Calculated properties

We ran PBE0-D3(BJ)//ωB97X-D3(BJ) on gaseous In(MeCp)Me2 (name: dimethyl(methylcyclopentadienyl)indium) (remark: not checked against measurements) and found that its vertical ionization energy is 7.60 eV, its adiabatic ionization energy is 7.08 eV, its adiabatic electron affinity (the anion is rearranged) is 0.54 eV and its anion vertical detachment energy (the anion is rearranged) is 1.40 eV. We ran HSE06 on r2SCAN geometries on an In atom (neighbours O at 2.03, 2.12, 2.24 and 2.25 Å; nearest metal Ga at 3.11 Å; 1.9 Å from the defect) at an O vacancy (charge +1; the missing O was bonded to 1 In and 1 Ga; nearest metals Ga at 1.9 Å, In at 1.9 Å, Ga at 2.7 Å, Zn at 3.0 Å and Ga at 3.6 Å) in amorphous In-Ga-Zn oxide (In:Ga:Zn = 1:4:1) (remark: not checked against measurements; a learned potential made the glass; this method's Ga and In couplings were 30 to 70% too small in two measured radicals; the isotropic part lacks core polarization; this form is never the stable one in HSE06) and found that its isotropic ¹¹⁵In hyperfine coupling is 1822 MHz, its principal ¹¹⁵In hyperfine value (smallest in size) is 1758 MHz, its principal ¹¹⁵In hyperfine value (middle in size) is 1759 MHz and its principal ¹¹⁵In hyperfine value (largest in size) is 1950 MHz. When gaseous PH2(CF3) (name: (trifluoromethyl)phosphine) is calculated with binary-encounter-Bethe (BEB) theory on Hartree-Fock orbitals with an ωB97M-V threshold (remark: not checked against measurements), the peak total electron-impact ionization cross section is 7.75 Å² and the electron energy at the peak of the ionization cross section is 96 eV. We ran PBE0-D3(BJ)/SMD//B3LYP-D4 with no outer waters on the aqueous conversion of [In(NH3)3(H2O)3]³⁺ (octahedral, singlet) to [In(NH3)3(H2O)4]³⁺ (pentagonal bipyramidal, singlet) (atom balance closed with H2O(liq)) (remark: not checked against measurements) and found that its standard Gibbs energy change at 25 °C is 25.6 kJ/mol. When a Ga atom (neighbours O at 1.84, 1.85 and 1.86 Å; H at 1.59 Å; nearest metal Zn at 2.88 Å; 1.59 Å from the defect) at an O vacancy holding one H (charge -1; as H on metal; the missing O was bonded to 1 In and 2 Ga; nearest metals Ga at 1.6 Å, Ga at 1.8 Å, In at 2.3 Å, Zn at 3.2 Å and Zn at 3.2 Å) in InGaZnO$_{4}$ in a low-density amorphous state at 4.75 g/cm³ is calculated with HSE06 on r2SCAN geometries (remark: such values missed their lab check; a learned potential made the glass; metals trap two of the electrons, and in HSE06 such forms are almost never as stable as charge +1), the quadrupole coupling C_Q of ⁷¹Ga is 13.2 MHz and the field-gradient asymmetry η is 0.23. We ran PBEsol ΔSCF on r2SCAN+rVV10 geometries on a C atom (in C5H7O2; bonded to H and 2 C) of reacted acetylacetone (enol) (split into C5H7O2 (on Ga) and H (on O)) on bare (010)-oriented β-Ga$_{2}$O$_{3}$ surface (adsorbed at a surface density of 0.73 × 10¹⁴ per cm²) (remark: its lab check passed, but had no case like this; the surface is metastable, as it has a lower form; other products may be lower) and found that its core-level C 1s binding energy (from the vacuum level of the adsorbate-free surface, calibrated to one measured line) is 290.66 eV. When an I atom (in HISi; bonded to Si, and to Ru of the surface) of reacted SiH2I2 (split into HISi (on O and Ru), H (on Ru) and I (on Ru)) on Ru(0001) with one hcp-bound O atom per four top-layer Ru atoms (2×2 periodicity) (adsorbed at a surface density of 0.99 × 10¹⁴ per cm²) is calculated with PBEsol ΔSCF on r2SCAN+rVV10 geometries (remark: its lab check passed, but had no case like this; other products may be lower), the core-level I 3d5/2 binding energy (from the Fermi level, calibrated to one measured line) is 619.45 eV. We ran r2SCAN meta-GGA on Au diffusion by exchange with a vacancy in tetragonal molybdenum disilicide [I4/mmm] (on the Mo sublattice, in a pair with one Mo vacancy) (remark: this method missed its lab check; may not be converged with the cell's size; an upper bound) and found that its activation energy of diffusion at a fixed vacancy concentration is 5.79 eV.